First-principles data

According to r2SCAN+U, monoclinic KCuVOF<sub>5</sub> [Cc, #9] (remark: the magnetic order is undecided) has a net magnetic moment μ of 0.00 Bohr magnetons per atom.
According to r2SCAN, orthorhombic Ti<sub>11</sub>CrAl<sub>4</sub> [Amm2, #38] has a calculated bandgap energy of 0.00 eV.
At the r2SCAN level, cubic CuAt [F-43m, #216] shows a net magnetic moment μ of 0.00 Bohr magnetons per atom.
According to r2SCAN, monoclinic Cu<sub>3</sub>GaO<sub>6</sub> [C2/m, #12] has a cell volume per atom of 11.1 Å3/atom.